## bond-breaking step HCOOH* → CHOH* + O* on fluorine-precovered molybdenum (110), 7.1 F nm⁻², 1.12 nm² of surface per periodic cell
RPBE//rev-vdW-DF2 results
remark: not checked against measurements; the layer rearranges into a higher form than its reference, and a lower one may exist
ΔE of reaction with adsorbates at infinite separation: -0.58 eV

## dissociation of BH2N(C(CH3)(NCH3))(CH3)* into BHN(C(CH3)(NCH3))(CH3)* and H* on Ni(111)
rev-vdW-DF2 results
remark: not checked against measurements
ΔE of reaction with adsorbates at infinite separation: -0.15 eV

## Ni(CH2CHCH2)* + H* → Ni* + CH3CHCH2* on the silicon-terminated (111) surface of NiSi2
RPBE//rev-vdW-DF2 results
remark: this method puts whole depositions too far uphill
ΔE of reaction with adsorbates at infinite separation: 0.06 eV

## amorphous SiO2 with 4.1 Si-CH3 per nm², etch step (*O)3Si(CH3) + HF(g) + H2O(g) → (*O)3SiF + CH4(g) + H2O(g) (HF replacing CH3, with H2O as the proton's relay), reactant-state bonds at one Si centre: r(Si–O) = 1.62/1.64/1.67 Å, r(Si–C) = 1.85 Å, cell area = 1.45 nm²
r2SCAN+rVV10 results
remark: not checked against measurements; may include the release of crowding strain; one patch of a glass that a learned potential made; one site of one small amorphous model
reaction energy from the separated reactants to the separated products: -1.73 eV
energy of the adsorbed product state with respect to the separated reactants: -2.11 eV
E_des,total (both gaseous products): 0.38 eV

## bare TiN(100), reaction [C4H7O]* + Mo(PhEt)2 → [C4H7O]Mo(PhEt)* + PhEt (Mo(PhEt)2 = bis(ethylbenzene)molybdenum) at a full inhibitor layer of butanal (bound by butanal → C4H7O* + ½ H2; 5.6 per nm²), 1.78 nm² cell
rev-vdW-DF2//r2SCAN+rVV10 results
remark: not checked against measurements; its electronic state is in doubt
reaction energy from the separated reactants to the adsorbed products: 2.58 eV

## Ru(0001) + 4.0 F nm⁻² (terrace), etch step *RuF5 + *F → RuF6(g) (the Ru is an adatom, and takes F from the terrace), simulation cell with a 1.01 nm² cross-section parallel to the surface
rev-vdW-DF2//r2SCAN+rVV10 results
remark: not checked against measurements; the open-shell product is less sure
ΔE_rxn (to separated products): 5.47 eV
desorption energy of the gaseous product from its lowest adsorbed form found: 4.22 eV

## *CH3CH2CH3 → *CH3CH2CH2 + *H over Ir(211)
RPBE//rev-vdW-DF2 results
remark: not checked against measurements
ΔE of reaction with adsorbates at infinite separation: -0.55 eV

## diamond(111), with one H on each top C atom, reaction C-H* + Hf(NMe2)4 → C-Hf(NMe2)3* + HNMe2 (ligand exchange on a hydrogen-ended surface), cell cross-section 0.88 nm² parallel to the surface
rev-vdW-DF2//r2SCAN+rVV10 results
remark: not checked against measurements
reaction energy from separated reactants to separated products: 1.35 eV
overall reaction energy at the best site found, separated reactants to separated products: 1.26 eV

## amorphous Al2O3 with 7.2 OH per nm², reaction O-H* + MoCl5 → O-MoCl4* + HCl at a full inhibitor layer of CF3C2H4SH (bound by CF3C2H4SH + OH* → C3H4SF3* + H2O; 2.7 per nm²), less one molecule per cell,, 1.11 nm² cell
optB88-vdW//r2SCAN+rVV10 results
remark: not checked against measurements; one patch of a glass that a learned potential made; the slab has a lower form
reaction energy from the separated reactants to the adsorbed products: -1.10 eV
reaction energy from the separated reactants to the separated products: -0.68 eV

## the reaction CH3O* → CH3* + O* on Rh(211)
RPBE//rev-vdW-DF2 results
remark: not checked against measurements
ΔE of reaction with adsorbates at infinite separation: -0.25 eV

## *AlHBr → *AlBr + *H over W(110)
RPBE//rev-vdW-DF2 results
remark: this method puts whole depositions too far uphill
ΔE of reaction with adsorbates at infinite separation: -0.17 eV

## silicon (100)-(2×1) with a single fluorine on each dimer atom, etch step (*Si)2GeF2 + F2(g) → (*Si)GeF3 + *SiF (F2 breaking the Ge-Si back bond; once the site has reacted with 1 F2; Ge in place of the reacting Si atom), simulation cell with a 1.18 nm² cross-section parallel to the surface
ωB97M-V//r2SCAN+rVV10 results
remark: not checked against measurements
E_rxn at the lowest-energy site found, separated reactants → product: -6.95 eV

## β-Si3N4(0001) with 6.0 NH2 and 6.0 NH per nm², etch step (*N)2SiF2 + HF(g) + MeOH(g) → (*N)SiF3 + *NH + CH3OH(g) (HF breaking the Si-N back bond, with MeOH as the proton's relay; once the site has reacted with 1 HF; the site also has a dative bond to *NH2), 1.50 nm² cell
HSE06-D3(BJ)//r2SCAN+rVV10 results
remark: not checked against measurements; other bonds change too
energy of the separated products relative to the separated reactants for the best site found: -1.24 eV

## reaction Ni(Me-amd)* → Ni(CH3NC(CH3)NCH2)* + H* on Al/Ni-terminated NiAl(110), Me-amd: N,N'-dimethylacetamidinate
r2SCAN+rVV10//rev-vdW-DF2 results
remark: this method puts whole depositions too far uphill
ΔE of reaction with adsorbates at infinite separation: 0.25 eV

## the reaction Al(CH3)3Br* → Al(CH3)2Br* + CH3* on Al-terminated Al3Ta(110)
RPBE//rev-vdW-DF2 results
remark: this method puts whole depositions too far uphill
ΔE of reaction with adsorbates at infinite separation: -0.43 eV

## a-TiO2 with a surface OH coverage of 4.1 per nm², reaction O-H* + MoOCl4 → O-MoOCl3* + HCl, cell footprint 1.46 nm²
rev-vdW-DF2//r2SCAN+rVV10 results
remark: not checked against measurements; one patch of a glass that a learned potential made
reaction energy from the separated reactants to the adsorbed products: -1.04 eV
reaction energy from the separated reactants to the separated products: -0.66 eV
desorption energy E_des of the gas-phase product: 0.38 eV

## SiN(CH3)2(ads) → N(CH3)2(ads) + Si(ads) on CoSi(100) (Co/Si termination)
rev-vdW-DF2 results
remark: not checked against measurements
ΔE of reaction with adsorbates at infinite separation: -0.20 eV

## the reaction CH3N(CH2)CH2C(CH2)O* → CH2C(CH2)O* + CH3NCH2* on Cu(111)
RPBE//rev-vdW-DF2 results
remark: not checked against measurements
ΔE of reaction with adsorbates at infinite separation: -0.28 eV

## a-Ta2O5 with a surface OH coverage of 4.7 per nm², reaction [C5H7O2]* + Ru(EtCp)2 → EtCp* + [C5H7O2]Ru(EtCp)* (Ru(EtCp)2 = bis(ethylcyclopentadienyl)ruthenium) at a full inhibitor layer of acetylacetone (enol) (bound by Hacac + OH* → C5H7O2* + H2O; 3.1 per nm²), cell footprint 1.27 nm²
optB88-vdW//r2SCAN+rVV10 results
remark: not checked against measurements; one patch of a glass that a learned potential made; the slab has a lower form
reaction energy from the separated reactants to the adsorbed products: 2.24 eV